Computed values

Calculations on vanadium on the titanium site in magnesium dititanate [C2/c, no. 15] (1 out of 12) with GGA-PBEsol yield a substitution energy of 2.4 eV.

Calculations on Al3B2P4As [Cm] with r²SCAN yield a theoretical band gap of 0.9 eV.

Calculations on a (100)-oriented ZrIrSi surface [Pnma, no. 62] (d_slab = 13.0 Å) with GGA-PBEsol yield a density of states within about 0.2 eV of the Fermi level of 0.668 states/eV per atom.

Calculations on a neutral sulfur monovacancy in sodium sulfite [P-3, no. 147] (supercell of 36 atoms) with HSE yield a theoretical widest gap near the Fermi level of 2.946 eV, a theoretical gap between filled and empty levels of 0.000 eV, a net spin moment of the cell of 4 μB and a largest spin moment on one atom of 1.247 μB.

With DD-PBE0, we obtain for a neutral chlorine-on-nitrogen antisite defect in RbNiC2N2Cl [I4/mmm, no. 139] (supercell of 28 atoms) (remark: doubtful) a theoretical widest gap near the Fermi level of 1.766 eV and a theoretical gap between filled and empty levels of 1.766 eV.

Calculations on a (11-20)-oriented HfNbWC3 surface [P3m1, no. 156] (d_slab = 7.9 Å) with vdW-DF2 yield a density of states within about 0.2 eV of the Fermi level of 0.400 states/eV per atom.

Calculations on CaNb3O8 [Cm, no. 8] with r²SCAN yield a volume of 14 Å³ per atom.

Calculations on cadmium on the cobalt site in Mn2FeCoN4 [I-4, no. 82] (1 out of 4) with r2SCAN-L yield a density of states within about 0.4 eV of the Fermi level of 0.704 states/eV per atom.

Calculations on WMoGe4 [Cmmm, no. 65] with r²SCAN yield a density of states within about 0.2 eV of the Fermi level of 0.180 states/eV per atom.

With GGA-PBEsol, we obtain for Pd5NiGeSi2 [Amm2, no. 38] a lowest optical phonon at the zone centre (negative if imaginary) of 58.24 cm⁻¹.

With DFT-LDA, we obtain for gallium on the boron site in LaMn2BSi2 [P4/mmm, no. 123] (1 out of 4) (remark: doubtful: it includes the strain energy of another functional's geometry) a substitution energy of 5.0 eV.

Calculations on a neutral carbon monovacancy in Ti5NbCN5 [P3m1, no. 156] (supercell of 48 atoms) with GGA-PBEsol yield a density of states within about 0.4 eV of the Fermi level of 0.388 states/eV per atom.

With GGA-PBEsol, we obtain for a (010)-oriented NbMo5 surface [C2/m, no. 12] (d_slab = 6.7 Å) a work function of 4.7 eV.

Calculations on a (001)-oriented Sc3Au2Ga4 surface [C2/m, no. 12] (d_slab = 7.3 Å) with SG4 (remark: doubtful: it includes the strain energy of another functional's geometry) yield a surface energy of 1.3 J/m².

Calculations on neutral nitrogen in an interstitial position in RuCo2NiAl4 [P4/mmm, no. 123] (32 atoms per supercell, pure elements as reference) with HSE (remark: doubtful: it includes the strain energy of another functional's geometry) yield a formation energy of 1.9 eV.

Calculations on La4ZrTi3Si4 [I-42m] with GGA-PBEsol yield a density of states within about 0.4 eV of the Fermi level of 1.184 states/eV per atom and an energy of mixing from LaZrSi and LaTiSi in the P4/nmm structure of 7.787 meV/atom.

Calculations on the (001) surface of Y2Hf2N3 [C2/m] (10.9 Å film) with DFT-LDA yield a work function of 3.2 eV.

Calculations on a (11-20) film of La2SbSe (about 9 Å thick ({110} on the underlying cubic axes)) with GGA-PBEsol yield a density of states within about 0.2 eV of the Fermi level of 0.523 states/eV per atom.

Calculations on a neutral O vacancy (site 3 of 3) in NaLa2IrO6 [P21/c] (40-atom cell, from the pure elements) with r²SCAN yield a formation energy of 4.0 eV.

With r2SCAN+D4, we obtain for a neutral zinc monovacancy (site 4 of 4) in Cd2Zn4S3Se3 [P3m1, no. 156] (supercell of 48 atoms) a theoretical widest gap near the Fermi level of 1.376 eV and a theoretical gap between filled and empty levels of 0.000 eV.

Calculations on vanadium on the titanium site in Ba2TiFeO6 [Fm-3m, no. 225] (1 out of 4) with GAM yield a density of states within about 0.4 eV of the Fermi level of 0.252 states/eV per atom, a spin polarisation near the Fermi level of 40.71 %, a net spin moment of the cell of 17 μB and a largest spin moment on one atom of 3.696 μB.

With r²SCAN, we obtain for CmO2 [Fm-3m, no. 225] (remark: doubtful) a density of states within about 0.2 eV of the Fermi level of 0.579 states/eV per atom, a mean Fermi velocity of 2.053 10⁵ m/s and a spin polarisation near the Fermi level of 100 %.

Calculations on SnSi3CGe3 [Pmm2, no. 25] with HISS yield a density of states within about 0.4 eV of the Fermi level of 0.084 states/eV per atom.

With SOGGA11, we obtain for Ti3Ir2Pd [P4/mmm, no. 123] a density of states within about 0.4 eV of the Fermi level of 1.121 states/eV per atom.